Computed values

formula & symmetry & case & functional & result \\
\hline
monoclinic ordered CsAl$_{0.5}$Ga$_{0.5}$S$_{2}$ & C2 & (001) plane strained biaxially by +2.4% & rev-vdW-DF2 & strain energy E$_{s}$ 2.833 meV per atom; avg. in-plane stress (+ = tension) 0.660 GPa \\
SrZrN2 & R-3m & -0.8% biaxial strain in the (0001) plane & PET-MAD-S 1.6 (machine-learned potential) & strain energy E$_{s}$ 2.221 meV per atom; avg. in-plane stress (+ = tension) -3.068 GPa \\
zinc-blende BP & - & -1.5% strain along the [111] axis, no transverse cell relaxation & PBE+D3(BJ) & strain energy E$_{s}$ 3.617 meV per atom; σ (uniaxial, tension positive) -6.701 GPa \\
orthorhombic As3 Ga2 In1 & Imm2 & +1% equibiaxial strain in (010), other strain components zero & DFT-PBE & strain energy E$_{s}$ 2.003 meV per atom; avg. in-plane stress (+ = tension) 1.316 GPa \\
FeSi-type RuSi & P213 & +0.75% biaxial strain in the (001) plane & DFT-PBEsol & strain energy E$_{s}$ 1.399 meV per atom; avg. in-plane stress (+ = tension) 2.306 GPa \\
tetragonal ordered Mg$_{0.25}$Zn$_{0.75}$O & P-4m2 & +3% [110] uniaxial strain & MACE-MPA-0 (machine-learned potential) & strain energy E$_{s}$ 2.319 meV per atom; σ (uniaxial, tension positive) 2.074 GPa \\
monoclinic Ge1 N2 O1 Si1 & Cc & (001) plane strained biaxially by +1.5% & PET-OMAD-S (machine-learned potential) & strain energy E$_{s}$ 4.595 meV per atom; avg. in-plane stress (+ = tension) 3.705 GPa \\
rhombohedral Li1 O3 Sb1 & R-3 & (11-20) plane strained biaxially by -1.5% & PET-OMAD-S+D3(BJ) (machine-learned potential) & strain energy E$_{s}$ 2.442 meV per atom; avg. in-plane stress (+ = tension) -2.481 GPa \\
trigonal S6 Ta1 Te2 W3 & P3m1 & +0.75% [1-100] uniaxial strain & PBE+D3(BJ) & strain energy E$_{s}$ 0.432 meV per atom; σ (uniaxial, tension positive) 0.870 GPa \\
rhombohedral ordered Mg$_{0.8}$Zn$_{0.2}$O & R-3m & (10-10) plane strained biaxially by +3% & rigid-ion Morse (force field) & strain energy E$_{s}$ 16.87 meV per atom; avg. in-plane stress (+ = tension) 9.052 GPa \\
tetragonal ordered Hf$_{0.25}$Zr$_{0.75}$O$_{2}$ & P-4m2 & -1% [110] uniaxial strain & DFT-PBEsol & strain energy E$_{s}$ 1.615 meV per atom; σ (uniaxial, tension positive) -4.404 GPa \\
marcasite-type OsP2 & Pnnm & +1.6% uniaxial strain along [010] & DFT (r2SCAN) & strain energy E$_{s}$ 6.236 meV per atom; σ (uniaxial, tension positive) 8.267 GPa \\